{"compound": "CdSbS2Br", "space_group": "C2/m", "system": "(001) facet, Br-terminated, with Cd beneath, from the bulk band edges", "method": "r²SCAN", "E_vac − E_CBM [eV]": 5.10}